DFT-HSE06 predicts that a Ce-for-Y substitution in Al3YN4 in Cm, #8 (an ordered alloy) has a distance from the Ce atom to its nearest neighbour, N (charge +1) of 2.09 Å, a displacement of the Ce atom from the lattice site (charge +1) of 0.02 Å, a distance from the Ce atom to its nearest neighbour, N (charge 0) of 2.17 Å and a displacement of the Ce atom from the lattice site (charge 0) of 0.03 Å.